Calculated properties

The reaction tBuCOOH → O2CtBu* + H* (by O-H scission; tBuCOOH = pivalic acid) on a-Al2O3 slab with 7.2 surface OH per nm² (1.11 nm² supercell) was studied in optB88-vdW//r²SCAN+rVV10 (remark: r2SCAN+rVV10 missed its lab check on barriers; includes a surface proton's move; one patch of a glass that a learned potential made; the slab has a lower form), where its transition-state energy relative to the adsorbed state equals 0.34 eV. Within rev-vdW-DF2//r²SCAN+rVV10, the reaction Ru(C6H6)(chd) → Ru(C6H6)* + chd (Ru(C6H6)(chd) = (benzene)(1,3-cyclohexadiene)ruthenium) on Cu2O(100) slab with 5.6 bridge-bonded OH per nm² (native Cu oxide model) (1.43 nm² supercell) (remark: r2SCAN+rVV10 missed its lab check on barriers; a lower path may exist; from a constrained structure, not a true saddle) is found to have a transition-state energy relative to the adsorbed state of 2.76 eV and a TS energy relative to separated reactants of 2.01 eV. Within r²SCAN+rVV10, the etch step (*O)Si(OH)3 + H2O(g) → *OH + Si(OH)4(g) (H2O breaking the last Si-O back bond; once the site has reacted with 2 H2O) on α-cristobalite SiO2(101) with 4.9 single silanols per nm² (1.63 nm² cell) (remark: this method missed its lab check on barriers; a higher saddle may lie on the way) is found to have a ΔE‡ relative to the adsorbed reactants of 1.66 eV, a barrier height relative to the separated reactants of 0.85 eV and a reverse activation energy relative to the adsorbed products of 1.22 eV. The reaction O-H* + SiCl4 → O-SiCl3* + HCl (first ligand exchange) on hydroxylated monoclinic ZrO2(-111) surface with a bridging OH density of 4.5 nm⁻² (1.33 nm² surface cell) was studied in rev-vdW-DF2//r²SCAN+rVV10 (remark: r2SCAN+rVV10 missed its lab check on barriers; the products lie above the transition state; the saddle covers only part of the step), where its forward reaction barrier from the adsorbed state equals 0.55 eV, its transition state energy with respect to the isolated reactants equals -1.02 eV and its max(E_j − E_i) over all states i and later states j of the reaction path, including the desorbed state equals 0.58 eV.